First-principles data

Within PBE0-D3(BJ), the gas-phase reaction V(NEt2)4 → V(NEt2)3 + NEt2 (remark: not checked against measurements) is found to have a bond dissociation energy at 298 K (as an enthalpy) of 270.1 kJ mol⁻¹ and a reaction entropy change at 298 K, 1 bar of 213 J/(mol K). Within ωB97M(2)//PBE0-D3(BJ), the gas-phase reaction TiCp(OMe)3 → TiCp(OMe)2 + OMe (remark: not checked against measurements) is found to have a bond dissociation energy at 298 K (as an enthalpy) of 353.2 kJ mol⁻¹.